Simulation summary

## Y3Co2Ga (P4/mmm), -1.5% biaxial strain in the (001) plane
SevenNet-l3i5 (machine-learned potential) results
minimum optical phonon frequency ω_min at the Γ point (imaginary modes negative): 22.96 1/cm

## As2Al2N3P (Pmm2)
GGA-PBEsol results
minimum optical phonon frequency ω_min at the Γ point (imaginary modes negative): 77.40 1/cm

## BaAgO2 (P4/mmm)
HSE results
minimum optical phonon frequency ω_min at the Γ point (imaginary modes negative): 95.56 1/cm

## GaAl2PAs2 (I-4m2)
GFN1-xTB (tight binding) results
minimum optical phonon frequency ω_min at the Γ point (imaginary modes negative): 64.19 1/cm